DFT results

We ran r2SCAN+rVV10 on a shorted capacitor of polar (Pca21) Hf0.5Zr0.5O2 (001) between O-ended RuO2(100) electrodes (8 cation planes thick, ordered alloy, rutile RuO2 strained to fit the film, abrupt single-domain model, polarization counted from cubic fluorite, with 1/2 O added for each outermost cation at its top interface, polarized away from the top interface, at the interface that the polarization points toward) (remark: not checked against measurements; the film became distorted at an interface; the film reconstructed here) and found that its d_int (last cation plane of the film to first plane of the electrode) is 1.53 angstrom, its buckling of the first electrode layer is 0.51 angstrom, its QTAIM charge per unit area on the closer half of the electrode is -2.06 e/nm², its average Bader charge of the film's outermost O atoms is -1.14 e and its maximum height of the film's O atoms above its outermost cation plane is 1.29 angstrom. We ran r2SCAN+rVV10 on (0001)-oriented wurtzite Al0.67Sc0.33N between shorted (111)-oriented platinum electrodes (8 cation planes thick, ordered alloy with zigzag chains of the rarer cation, fcc Pt strained to fit the film, abrupt single-domain model, with Ti in place of the metal of the electrode's first plane at its top interface, polarized toward the top interface, at the interface that the polarization points away from) (remark: not checked against measurements; an electrode reconstructed) and found that its d_int (last cation plane of the film to first plane of the electrode) is 2.55 angstrom, its buckling of the first electrode layer is 0.41 angstrom, its QTAIM charge per unit area on the closer half of the electrode is 0.00 e/nm², its average Bader charge of the film's outermost N atoms is -1.84 e and its maximum height of the film's N atoms above its outermost cation plane is 0.48 angstrom. We ran r2SCAN+rVV10 on a short-circuited Ru(0001)/Hf0.5Zr0.5O2(111)/Ru(0001) capacitor with a polar Pca2_1 film (6 cation planes thick, ordered alloy, hcp Ru strained to fit the film, abrupt single-domain model, polarization counted from cubic fluorite, with Nb in place of the metal of the electrode's first plane at its top interface, polarized toward the top interface, at the interface that the polarization points toward) (remark: not checked against measurements; the film became distorted at an interface) and found that its d_int (last cation plane of the film to first plane of the electrode) is 2.74 angstrom, its buckling of the first electrode layer is 0.54 angstrom, its QTAIM charge per unit area on the closer half of the electrode is 2.10 e/nm², its average Bader charge of the film's outermost O atoms is -1.37 e and its maximum height of the film's O atoms above its outermost cation plane is 1.24 angstrom. When (0001)-oriented wurtzite Al0.75Sc0.25N between shorted (110)-oriented vanadium electrodes (8 cation planes thick, ordered alloy with zigzag chains of the rarer cation, bcc V strained to fit the film, single domain, at the interface that the polarization points toward) is calculated with r2SCAN+rVV10 (remark: not checked against measurements; the electrode is strained by up to 5.3%; an interface reacted), the d_int (last cation plane of the film to first plane of the electrode) is 2.34 angstrom, the buckling of the first electrode layer is 0.66 angstrom, the QTAIM charge per unit area on the closer half of the electrode is 3.85 e/nm², the average Bader charge of the film's outermost N atoms is -2.13 e and the maximum height of the film's N atoms above its outermost cation plane is 2.18 angstrom. When a metal–ferroelectric–metal stack (P4mm KNbO3 (001) film, TiN (001) electrodes, short-circuited) (17 cation planes thick, ending in KO, rock-salt TiN strained to fit the film, started as one domain, polarity named as it started, at the interface that the polarization points toward) is calculated with r2SCAN+rVV10 (remark: not checked against measurements; the electrode is strained by up to 6.0%; the film split into two opposed domains, so its polarization and field are only means), the d_int (last cation plane of the film to first plane of the electrode) is 2.67 angstrom, the buckling of the first electrode layer is 0.88 angstrom, the QTAIM charge per unit area on the closer half of the electrode is 3.03 e/nm², the average Bader charge of the film's outermost O atoms is -1.21 e and the maximum height of the film's O atoms above its outermost cation plane is 0.38 angstrom. We ran r2SCAN+rVV10 on a wurtzite-type Al0.67Sc0.33N(0001) capacitor with Ti-terminated TiN(111) electrodes at zero bias (8 cation planes thick, ordered alloy with zigzag chains of the rarer cation, rock-salt TiN strained to fit the film, abrupt single-domain model, with 1 N removed and 1 O added for each outermost cation at its top interface, polarized away from the top interface, at the interface that the polarization points toward) (remark: not checked against measurements; the electrode is strained by up to 5.6%) and found that its d_int (last cation plane of the film to first plane of the electrode) is 2.61 angstrom, its buckling of the first electrode layer is 0.22 angstrom, its QTAIM charge per unit area on the closer half of the electrode is -0.07 e/nm², its average Bader charge of the film's outermost N atoms is -2.23 e and its maximum height of the film's N atoms above its outermost cation plane is -0.51 angstrom. We ran r2SCAN+rVV10 on (0001)-oriented wurtzite Al0.67Sc0.33N between shorted (110)-oriented molybdenum electrodes (8 cation planes thick, ordered alloy with zigzag chains of the rarer cation, bcc Mo strained to fit the film, abrupt single-domain model, with Pt in place of the metal of the electrode's first plane at its top interface, polarized toward the top interface, at the interface that the polarization points away from) (remark: not checked against measurements; an electrode reconstructed) and found that its d_int (last cation plane of the film to first plane of the electrode) is 2.55 angstrom, its buckling of the first electrode layer is 0.28 angstrom, its QTAIM charge per unit area on the closer half of the electrode is 3.64 e/nm², its average Bader charge of the film's outermost N atoms is -2.01 e and its maximum height of the film's N atoms above its outermost cation plane is 0.87 angstrom. When a wurtzite-type Ga0.67Sc0.33N(0001) capacitor with Al-terminated RuAl(001) electrodes at zero bias (8 cation planes thick, ordered alloy with zigzag chains of the rarer cation, CsCl-type RuAl strained to fit the film, abrupt single-domain model, at the interface that the polarization points away from) is calculated with r2SCAN+rVV10 (remark: not checked against measurements), the d_int (last cation plane of the film to first plane of the electrode) is 2.54 angstrom, the buckling of the first electrode layer is 0.54 angstrom, the QTAIM charge per unit area on the closer half of the electrode is 5.91 e/nm², the average Bader charge of the film's outermost N atoms is -1.87 e and the maximum height of the film's N atoms above its outermost cation plane is 0.75 angstrom. We ran r2SCAN+rVV10 on a shorted PbZr0.5Ti0.5O3-based FeCAP (P4mm phase, (001) orientation) with Ni(001) electrodes (16 cation planes thick, ending in (Zr,Ti)O2 below and PbO above, ordered alloy, fcc Ni strained to fit the film, single domain, polarized away from the top interface, at the interface that the polarization points away from) (remark: not checked against measurements; an interface reacted) and found that its d_int (last cation plane of the film to first plane of the electrode) is 2.41 angstrom, its buckling of the first electrode layer is 0.25 angstrom, its QTAIM charge per unit area on the closer half of the electrode is 2.67 e/nm², its mean magnetic moment in the electrode's first plane is 0.74 μB, its average Bader charge of the film's outermost O atoms is -1.18 e and its maximum height of the film's O atoms above its outermost cation plane is 1.42 angstrom. We ran r2SCAN+rVV10 on a slab of hexagonal wurtzite ZnO(0001) in contact on both sides with the (0001) surface of short-circuited cobalt electrodes (8 cation planes thick, hcp Co strained to fit the film, abrupt single-domain model, at the interface that the polarization points away from) (remark: not checked against measurements; an electrode reconstructed) and found that its d_int (last cation plane of the film to first plane of the electrode) is 2.60 angstrom, its buckling of the first electrode layer is 0.10 angstrom, its QTAIM charge per unit area on the closer half of the electrode is 3.45 e/nm², its mean magnetic moment in the electrode's first plane is 1.86 μB, its average Bader charge of the film's outermost O atoms is -1.23 e and its maximum height of the film's O atoms above its outermost cation plane is 0.72 angstrom. When a short-circuited capacitor of wurtzite Al0.67Sc0.33N (0001) between a Mo(110) bottom electrode and an Al(111) top electrode (8 cation planes thick, ordered alloy with zigzag chains of the rarer cation, bcc Mo and fcc Al strained to fit the film, abrupt single-domain model, polarized toward the top interface, at the interface that the polarization points toward) is calculated with r2SCAN+rVV10 (remark: not checked against measurements), the d_int (last cation plane of the film to first plane of the electrode) is 2.69 angstrom, the buckling of the first electrode layer is 0.05 angstrom, the QTAIM charge per unit area on the closer half of the electrode is -3.01 e/nm², the average Bader charge of the film's outermost N atoms is -2.24 e and the maximum height of the film's N atoms above its outermost cation plane is -0.51 angstrom. We ran r2SCAN+rVV10 on a wurtzite-type ZnO(0001) capacitor with Ti-terminated TiN(111) electrodes at zero bias (8 cation planes thick, rock-salt TiN strained to fit the film, single domain, at the interface that the polarization points toward) (remark: not checked against measurements; an interface reacted; the film reconstructed here) and found that its d_int (last cation plane of the film to first plane of the electrode) is 2.53 angstrom, its buckling of the first electrode layer is 0.12 angstrom, its QTAIM charge per unit area on the closer half of the electrode is 9.11 e/nm², its average Bader charge of the film's outermost O atoms is -1.27 e and its maximum height of the film's O atoms above its outermost cation plane is 1.42 angstrom. When a shorted capacitor of tetragonal (P4mm) PbTiO3 (001) between Au(001) electrodes (16 cation planes thick, ending in TiO2 below and PbO above, fcc Au strained to fit the film, abrupt single-domain model, polarized toward the top interface, at the interface that the polarization points away from) is calculated with r2SCAN+rVV10 (remark: not checked against measurements; the electrode is strained by up to 5.7%), the d_int (last cation plane of the film to first plane of the electrode) is 2.56 angstrom, the buckling of the first electrode layer is 0.00 angstrom, the QTAIM charge per unit area on the closer half of the electrode is 1.70 e/nm², the average Bader charge of the film's outermost O atoms is -1.15 e and the maximum height of the film's O atoms above its outermost cation plane is 0.31 angstrom.